Computed values

Within r2SCAN+rVV10, the reaction O-Ga(NMe2)2* + NH3 → O-Ga(NH2)(NMe2)* + HNMe2 (co-reactant's ligand exchange; following O-H* + Ga(NMe2)3 → O-Ga(NMe2)2* + HNMe2; the grafted Ga is bonded to one O and one OH of the surface) on (101) face of α-cristobalite (SiO2) bearing 4.9 single silanols (≡Si–OH) per square nanometre (computational cell spanning 1.63 nm^2) is found to have a Δμ⊥ per cell after the step vs. the surface before it (positive outward, any gas product removed) of -0.13 e Å. Within r2SCAN+rVV10, rock salt AlN with Be on 25% of the cation sites and Ti on 25% of the cation sites (stress-free, one quasi-random Al24Be12Ti12N48 cell) is found to have an average volume per cation of 16.98 Å3. the aqueous cleavage of the Si-Sb bond of Si(OH)3-SbH2 (a cluster model of antimony-doped silicon) by HF (1 M etchant, 3 more waters treated explicitly, associative channel, distinct from the lowest-lying path found) was studied in ωB97M-V/SMD//B3LYP-D4 (remark: this method missed its lab check), where its effective activation Gibbs energy at 25 °C (maximum rise above the lowest preceding minimum, reactants included) equals 54.2 kJ mol⁻¹. Within PBEsol ΔSCF on r2SCAN+rVV10 geometries, an N atom (bonded to 2 C, and to La of the surface) of intact adsorbed pyridine on hydroxylated h-La2O3(0001) with 10.0 OH nm⁻² (adsorbed at an areal density of 0.83/nm²) (remark: not checked against measurements; one of several forms of this termination; the surface is metastable, as it has a lower form; a little less sure, as it converged slowly) is found to have a N 1s core-level shift vs. N bonded to 2 C in gas-phase pyridine of -0.90 eV. The complex formed by a B dopant on a C site and a vanadium dopant on a Si site in 4H-SiC (P63mc) (4H polytype, charge 0, on the C site with 4 Si at 1.89 Å and the Si site with 4 C at 1.88 to 1.89 Å, atom: C with 3 Si at 1.88 to 1.89 Å and 1 V at 1.94 Å, 1.9 Å from the defect) was studied in r2SCAN ΔSCF (remark: such values missed their lab check), where its C 1s core-level shift relative to the same site in the perfect crystal equals -0.20 eV, its C 1s core-level shift with respect to the site-averaged pristine bulk value equals -0.23 eV, its initial-state C 1s binding-energy shift with respect to the corresponding site in the pristine crystal equals 0.05 eV and its final-state term of the C 1s CLS (referenced to the equivalent site in the defect-free bulk) equals -0.25 eV. Within PBE0-D3(BJ)/SMD//B3LYP-D4, the aqueous cleavage of the Ga-N bond of GaCl2(H2O)-NH2 (a cluster model of GaN) by H3PO4 (3 further explicit waters, etchant at 1 mol/L, a path on which the metal first binds the new group) (remark: this method missed its lab check; the change with temperature is unreliable; the metal has fewer neighbors than in many solids, so may react far more easily than its film; the metal may hold too few waters; ωB97M-V's barriers on metals are below measured ones) is found to have a common logarithm of the transition-state theory (TST) rate per bond per second in 1 molar etchant at 80 °C of 5.9 and a common logarithm of the transition-state theory (TST) rate per bond per second in 1 molar etchant at 160 °C of 5.4. Within HISS, H interstitial near the Ge(001) interface with Al2O3 (0.9 Å into the amorphous Al2O3 from interface 1, the upper (001) face of Ge against Al2O3, bonded to 1 O at charge +1, bonded to 1 O at charge -1, Fermi level at the VBM of Ge, against H2 molecules) (remark: one site in one model; not checked against measurements) is found to have a ΔEf, charge state +1 of -0.91 eV. HF-induced Nb–N bond rupture in the oxidized niobium nitride surface model NbO(OH)2-NHNbO(OH)2 under aqueous conditions (3 additional explicit H₂O, etchant at 1 mol L⁻¹, path starting with binding of the new group at the metal center) was studied in LC-ωPBE-D3(BJ)/SMD//B3LYP-D4 (remark: this method missed its lab check; includes the metal's uptake of water; the metal may hold too few waters; forms with a further bridge, which can be much lower, were left out), where its Gibbs free energy of association of the separated reactants into the reactant complex at 25 °C equals -70.1 kJ mol⁻¹, its ΔG_TS1 relative to the sum of the isolated reactants (Nb–F bond making, T = 25 °C) equals -58.9 kJ mol⁻¹, its free energy of intermediate 1 (bond not yet cleaved, new ligand other than water bound to the metal) at 25 °C with respect to the separated reactants equals -63.8 kJ mol⁻¹, its ΔG(IM2) relative to isolated reactants (bond unbroken, new metal-bound group other than H₂O, T = 25 °C) equals -111.0 kJ mol⁻¹, its free energy of the third transition state (Nb-N bond breaking with hydrogen transfer) with respect to the isolated reactants at 25 °C equals -80.2 kJ mol⁻¹ and its free energy of the product complex with respect to the isolated reactants at 25 °C equals -157.3 kJ mol⁻¹. Within r2SCAN+rVV10, B1 SrO with 4 substitutional Ba on the Sr sublattice per 16-formula-unit supercell (single SQS, zero stress, space group P1, pseudocubic axes with a ≤ b ≤ c) (remark: not checked against measurements) is found to have a lattice parameter a of 5.241 angstrom, a unit-cell dimension b of 5.242 angstrom, a unit-cell edge length c of 5.244 angstrom, a V_cell/Z of 36.02 Å3 and a max(abs(α − 90°), abs(β − 90°), abs(γ − 90°)) of 0.2 deg. Within PBEsol, Mg-doped, O-deficient Pca2_1 ZrO2 with Mg on 3.12% of cation sites and O vacancies on 1.56% (charge-compensating) plus 3.12% (uncompensated) of the O sites (zero external stress, random alloy modelled by one Zr31MgO61 SQS) (remark: not checked against measurements) is found to have a lattice parameter a of 5.226 angstrom, a cell length b of 5.048 angstrom and a cell parameter c of 5.071 angstrom. Within r2SCAN, a Ga atom (bonded to 4 O; to 5 O without the defect; 2.30 Å from the defect) at an O vacancy (charge +2; the missing O was bonded to 1 In, 2 Ga and 1 Zn; nearest metals In at 1.9 Å, Ga at 2.2 Å, Zn at 2.2 Å, Ga at 2.3 Å and Zn at 2.9 Å) in amorphous indium gallium zinc oxide with an atomic ratio of In:Ga:Zn = 2:1:1 (remark: such values missed their lab check; a learned potential made the glass) is found to have a ⁷¹Ga NMR quadrupolar coupling parameter C_Q of -12.0 MHz and a η (EFG) of 0.64. the gas-phase dissociative electron attachment e⁻ + CoH(cod) → CoH⁻ + cod (cod: 1,5-cyclooctadiene) was studied in ωB97M-V//ωB97X-D3(BJ) (remark: not checked against measurements; a ground state's spin is unsure), where its reaction threshold energy from thermochemistry at 0 K equals 0.98 eV. Within r2SCAN with HSE06 band edges + a hydrogenic model with r2SCAN's band mass, Na in an interstitial position in ordered In0.25Al0.75P (P-43m) (chemically ordered alloy, growth conditions giving the lowest formation energy, Δμ(Na) = -0.6 eV with respect to elemental Na) (remark: a lower state may be missing; not checked against measurements) is found to have a defect formation energy at the valence band maximum (q = 0) of 2.52 eV. Within rev-vdW-DF2, adsorbed AlI3 on NiAl(110) (mixed Al/Ni termination, CO precoverage 8.5 nm⁻²) (periodic surface cell of 0.94 square nanometres) is found to have a total net Bader charge summed over the adsorbate atoms of 0.15 e, a Δφ on adsorption of 0.65 eV and a largest harmonic frequency of the adsorbed species of 387 cm-1. a shorted capacitor of wurtzite Al0.67Sc0.33N (0001) on Pt(111) and under Ti(0001) (8 cation planes thick, ordered alloy with zigzag chains of the rarer cation, fcc Pt and hcp Ti strained to fit the film, single domain, polarized toward the top interface, at the interface that the polarization points toward) was studied in r2SCAN+rVV10 (remark: not checked against measurements; an electrode reconstructed; an interface reacted), where its areal density of contacts between scandium in the film and titanium in the electrode equals 25.3 per nm², its minimum d(Sc–Ti) across the interface (film Sc, electrode Ti) equals 2.92 angstrom and its mean separation of film Sc and electrode Ti atoms in contact across the interface equals 3.23 angstrom. Within HSE06, Cu on Zn's site next to Li on Zn's site in wurtzite ZnO (P63mc) (charge 0, spin 1, about Cs symmetry, nucleus: Zn with 4 O at 1.95 to 2.04 Å, 3.23 Å from the atom with the most spin, mean of 2 alike) is found to have an eQV_zz/h (⁶⁷Zn) of 12.1 MHz, a quadrupole asymmetry parameter of 0.31, a site spin magnetisation (Voronoi-cell integration) of 0.004 electrons, a local s-channel spin population (PAW-sphere projection) of -0.002 electrons and an atomic d spin population ρd (PAW sphere) of 0.007 electrons. Within HSE06-D3(BJ)//r2SCAN+rVV10, the reaction O-H* + AlMe3 → O-AlMe2* + CH4 (first ligand exchange) on Ge(100)-(2×1) with OH-Ge-Ge-H dimers, all oriented the same way along the row (1.28 nm² simulation cell) (remark: r2SCAN+rVV10 missed its lab check on barriers) is found to have an activation barrier from the adsorbed state of 0.83 eV, an ETS − E(separated reactants) of -0.67 eV and a reverse activation barrier measured from the adsorbed final state of 1.99 eV. A C atom (bonded to H, N and 2 C; one of 2 alike) of intact adsorbed SiH3(NiPr2) on bare β-Si3N4 (0001) surface (adsorbed at an areal density of 0.67/nm²) was studied in HSE06 ΔSCF on r2SCAN+rVV10 geometries (remark: its lab check passed, but had no case like this; the surface is metastable, as it has a lower form; at best metastable, as a reacted form is lower), where its C 1s core-level binding energy (CLBE, from the surface's pre-adsorption vacuum level, aligned to one measured peak) equals 292.27 eV. An O atom (bonded to 1 Ga and 3 Zn; 3.80 Å from the defect) at interstitial H (charge -1; as a hydroxyl; nearest metals Zn at 2.3 Å, Zn at 2.4 Å, Zn at 2.4 Å, Zn at 2.7 Å and Ga at 2.9 Å) in amorphous Ga-Zn-O with Ga:Zn = 1:2 was studied in LAK on r2SCAN geometries (remark: such values missed their lab check; a learned potential made the glass; it may ionize in a larger cell; metals trap two of the electrons, and in HSE06 such forms are almost never as stable as charge +1; includes a lasting rearrangement of the glass), where its ¹⁷O quadrupolar coupling constant C_Q equals 5.15 MHz. Within r2SCAN on HSE06 geometries, the complex formed by a Ga dopant on a Mg site and a vacant Mg site in MgO (charge +2, spin 3/2, about C2v symmetry, nucleus: O with 6 Mg at 2.08 to 2.14 Å, 2.95 Å from the atom with the most spin, mean of 4 alike) (remark: in a test radical the isotropic part was over 25% off the all-electron value) is found to have a ¹⁷O isotropic hyperfine coupling constant of -1.00 MHz and a uniaxial hyperfine constant b of the oxygen-17 nucleus (A∥ = a + 2b) of -1.74 MHz. A Si atom (in SiH3; bonded to 3 H, and to O of the surface) of the adsorbed product of the step O-H* + SiH3(NiPr2) → O-SiH3* + HNiPr2 on hydroxylated bixbyite Y2O3(111), with 3.1 bridging OH per nm² (coverage 0.52 per nm²) was studied in r2SCAN+rVV10 (remark: the product may have lower forms), where its shortest Si–H bond equals 1.49 angstrom, its length of the longest silicon–hydrogen bond equals 1.52 angstrom, its Si–O bond length to the surface equals 1.61 angstrom and its height along the surface normal, measured from the adsorbate-free slab's topmost heavy atom equals 1.4 angstrom. A Ta dopant on a Ti site in rutile (TiO2) (charge 0, spin 1/2, about C2v symmetry, nucleus: O with 3 Ti at 1.86 to 2.03 Å, 2.03 Å from the atom with the most spin, mean of 2 alike, the higher in isotropic coupling's size of 2 such) was studied in HSE06 (remark: the defect's images may have set the spin's place), where its ¹⁷O A-tensor eigenvalue of smallest magnitude equals 0.64 MHz, its ¹⁷O principal hyperfine coupling constant (middle by magnitude) equals 7.81 MHz, its ¹⁷O principal hyperfine coupling constant (largest in magnitude) equals 9.63 MHz and its core correction A1c to the ¹⁷O Fermi-contact hyperfine coupling equals -1.21 MHz. An O atom (bonded to 4 Zn; 3.24 Å from the defect) at an O vacancy holding one H (charge +1; as H on metal; the missing O was bonded to 1 In and 3 Zn; nearest metals In at 1.8 Å, Zn at 2.1 Å, Zn at 2.3 Å, Zn at 3.1 Å and Zn at 3.3 Å) in amorphous In-Zn-O with In:Zn = 1:1 was studied in r2SCAN (remark: not checked against measurements; a learned potential made the glass; includes a lasting rearrangement of the glass; without the cell's charged background, about 0.2 eV higher per unit of positive charge; with the core hole its sign may differ), where its initial-state ΔBE(O 1s) vs. the O mean in the defect-free film equals 0.00 eV and its initial-state O 1s core-level shift (CLS) from the same atom's binding energy in the pristine structure equals 0.07 eV. Within optB88-vdW//rev-vdW-DF2, splitting of Rh(CH2CHCH)(CO)2* into co-products Rh(CO)2* and CH2CHCH* on the (100) face of rhodium (remark: this method puts whole depositions too far uphill) is found to have a ΔrE for separately adsorbed species of -0.24 eV.